First-principles data

HSE06 gives NbZr3O (Pm-3m, no. 221) a DOS near E_F (about ±0.4 eV) of 0.540 states/eV per atom. r²SCAN+SOC gives the (010) facet of NiSr2Ge2 (C2/m, no. 12) (8.6 Å film) a DOS near E_F (about ±0.2 eV) of 0.541 states/eV per atom.